Mg6SeSTe4 [C2/m] | GGA-PBEsol (remark: doubtful: the cell and its end members may not have kept one structure) | ΔH<sub>mix</sub> relative to Mg<sub>3</sub>SeTe<sub>2</sub> (Immm) and Mg<sub>3</sub>STe<sub>2</sub> (Immm) 0.580 meV atom⁻¹